DFT results

r2SCAN+rVV10 on rev-vdW-DF2 geometries predicts that an ordered monolayer of the phosphonic acid C6H7O3P (R-PO(OH)2 → RPO3* + H2, R = phenyl) on unmodified copper (100) (surface density 4.51 molecules per nm², 2 in each cell) (remark: this kind of calculation missed its lab check; such changes were mostly too negative) has a work function shift ΔΦ on coating of -0.05 eV.

BEEF-vdW on rev-vdW-DF2 geometries gives an ordered monolayer of the thiol C12H23F3S (R-SH → RS* + ½ H2, R = 12,12,12-trifluorododecyl) on unmodified cobalt (0001) (surface density 4.76 molecules per nm², 1 in each cell) (remark: this kind of calculation missed its lab check; such changes were mostly too negative) a work function shift ΔΦ on coating of -0.05 eV.

optB88-vdW on rev-vdW-DF2 geometries predicts that an ordered monolayer of the alcohol C8H18O (R-OH → RO* + H*, R = octyl, H* on a surface anion) on clean (0001) facet of α-phase Al2O3 (surface density 2.56 molecules per nm², 1 in each cell) (remark: this kind of calculation missed its lab check; such changes were mostly too negative) has a work function shift relative to the uncoated surface, from the vacuum potential step in the absence of band bending of 1.06 eV.

BEEF-vdW on rev-vdW-DF2 geometries predicts that an ordered monolayer of the carboxylic acid C12H24O2 (R-COOH → RCOO* + ½ H2, R = undecyl) on unmodified molybdenum (110) (surface density 4.09 molecules per nm², 2 in each cell) (remark: this kind of calculation missed its lab check; such changes were mostly too negative; a carboxylate has bent over, and binds through its carbon too) has a work function shift ΔΦ on coating of -0.59 eV.

BEEF-vdW on rev-vdW-DF2 geometries predicts that an ordered monolayer of the thiol C4H10S (R-SH → RS* + H*, R = butyl, H* on a surface anion) on bare monoclinic HfO2(-111) (4.58 molecules per nm², 2 per cell) (remark: this kind of calculation missed its lab check; such changes were mostly too negative; protons moved, so the layer isn't quite the equation's product) has a work function shift relative to the uncoated surface, from the vacuum potential step in the absence of band bending of -0.68 eV.

BEEF-vdW on rev-vdW-DF2 geometries gives an ordered monolayer of the carboxylic acid C13H26O2 (R-COOH → RCOO* + H*, R = dodecyl, H* on a surface anion) on bare anatase TiO2(101) (5.17 molecules per nm², 2 per cell) (remark: this kind of calculation missed its lab check; such changes were mostly too negative) a work function shift relative to the uncoated surface, from the vacuum potential step in the absence of band bending of -0.94 eV.

rev-vdW-DF2 gives an ordered monolayer of the sulfonic acid C8H18O3S (R-SO3H → RSO3* + ½ H2, R = octyl) on bare Ru(0001) (3.17 molecules per nm², 1 per cell) (remark: this kind of calculation missed its lab check; such changes were mostly too negative) a work function shift ΔΦ on coating of -2.49 eV.

BEEF-vdW on rev-vdW-DF2 geometries predicts that an ordered monolayer of the sulfonic acid C12H26O3S (R-SO3H → RSO3* + H*, R = dodecyl, H* on a surface anion) on (-111) face of bare monoclinic ZrO2 (surface density 2.25 molecules per nm², 1 in each cell) (remark: this kind of calculation missed its lab check; such changes were mostly too negative) has a work function shift relative to the uncoated surface, from the vacuum potential step in the absence of band bending of -0.99 eV.

BEEF-vdW on rev-vdW-DF2 geometries gives an ordered monolayer of the thiol C12H23F3S (R-SH → RS* + H*, R = 12,12,12-trifluorododecyl, H* on a surface anion) on bare (111)-oriented Cu2O surface (surface density 3.23 molecules per nm², 1 in each cell) (remark: this kind of calculation missed its lab check; such changes were mostly too negative; a non-stoichiometric surface may be more stable; includes a rearrangement of the surface) a work function shift relative to the uncoated surface, from the vacuum potential step in the absence of band bending of -0.41 eV.

optB88-vdW on rev-vdW-DF2 geometries predicts that an ordered monolayer of the carboxylic acid C12H24O2 (R-COOH → RCOO* + H*, R = undecyl, H* on a surface anion) on (001) face of bare monoclinic WO3 (surface density 3.69 molecules per nm², 2 in each cell) (remark: this kind of calculation missed its lab check; such changes were mostly too negative; protons moved, so the layer isn't quite the equation's product) has a work function shift relative to the uncoated surface, from the vacuum potential step in the absence of band bending of -1.98 eV.

BEEF-vdW on rev-vdW-DF2 geometries gives an ordered monolayer of the phosphonic acid C18H39O3P (R-PO(OH)2 → RPO3* + H2, R = octadecyl) on bare W(110) (3.54 molecules per nm², 1 per cell) (remark: this kind of calculation missed its lab check; such changes were mostly too negative) a work function shift ΔΦ on coating of -1.47 eV.

r2SCAN+rVV10 on rev-vdW-DF2 geometries predicts that an ordered monolayer of the aminosilane C16H21NSi (O-H* + R-SiMe2(NMe2) → O-SiMe2R* + HNMe2, R = biphenyl-4-yl) on α-SiO2(0001) (quartz) bearing 9.7 geminal Si-OH groups per nm² (surface density 3.25 molecules per nm², 2 in each cell) (remark: this kind of calculation missed its lab check; such changes were mostly too negative) has a work function shift relative to the uncoated surface, from the vacuum potential step in the absence of band bending of -1.58 eV.

r2SCAN+rVV10 on rev-vdW-DF2 geometries predicts that an ordered monolayer of the amine C12H27N (R-NH2 → RNH2*, R = dodecyl) on bare (100)-oriented TiN surface (surface density 3.74 molecules per nm², 1 in each cell) (remark: this kind of calculation missed its lab check; such changes were mostly too negative) has a work function shift ΔΦ on coating of -1.60 eV.